{"compound": "gaseous Al(O2CH)", "system": "name: (formato)aluminium", "method": "ωB97M-V//ωB97X-D3(BJ)", "remark": "the ion is at best metastable", "Al 3p AO contribution to the excess-electron MO (rearranged anion) [%]": 96, "⟨r²⟩^(1/2) of the extra electron's orbital in the rearranged anion [Å]": 2.9}
{"compound": "gaseous Al2Me6", "system": "name: trimethylaluminium dimer", "method": "ωB97M-V//ωB97X-D3(BJ)", "Al 3p AO contribution to the excess-electron MO (rearranged anion) [%]": 51, "C 2p AO contribution to the excess-electron MO (rearranged anion) [%]": 17, "H 1s AO contribution to the excess-electron MO (rearranged anion) [%]": 9, "Al 3s AO contribution to the excess-electron MO (rearranged anion) [%]": 9, "C 2s AO contribution to the excess-electron MO (rearranged anion) [%]": 5, "part of the additional electron's orbital in the structurally rearranged anion not attributable to the isolated atoms' occupied shells [%]": 10}